DFT results

| Crystal | Symmetry | Case | Method | Result |
|---|---|---|---|---|
| Bi2MnSnO6 | R3 | - | r2SCAN+U | spontaneous polarization 103 μC/cm2; upper limit of the energy barrier to polarisation reversal 133 meV atom⁻¹; upper bound on the polar well depth 22.1 meV atom⁻¹; upper limit on the intrinsic ferroelectric switching field Esw 52.7 MV/cm; total-energy difference E(nonpolar reference) − E(polar) 22.1 meV atom⁻¹ |
| Pd2NbAl | P4/mmm | - | r2SCAN meta-GGA | root-mean-square displacement of palladium along the c axis at 298 K 0.077 Å; r.m.s. amplitude of thermal vibration of Pd transverse to the c-axis at T = 298 K 0.068 Å; root-mean-square displacement of niobium along the c axis at 298 K 0.062 Å; r.m.s. amplitude of thermal vibration of Nb transverse to the c-axis at T = 298 K 0.071 Å; root-mean-square displacement of aluminum along the c axis at 298 K 0.079 Å; r.m.s. amplitude of thermal vibration of Al transverse to the c-axis at T = 298 K 0.070 Å |
| Li2FeSiO4 | Pmn21 | - | r2SCAN+U and HSE06 | frequency ω of the strongest infrared-active mode 873 cm⁻¹; infrared intensity IIR of the strongest IR-active phonon 943 km/mol; total infrared intensity 4627 km/mol; highest infrared-active longitudinal optical mode frequency 1005 cm⁻¹ |
| SrPtWO6 | #149 | T = 300 K | r2SCAN meta-GGA | κL along a in a single 100 nm grain 4.0 W m-1 K-1; lattice contribution to the thermal conductivity along b within one grain of size 100 nm 4.0 W m-1 K-1; lattice thermal conductivity along the c axis within a single 100 nm grain 2.1 W m-1 K-1 |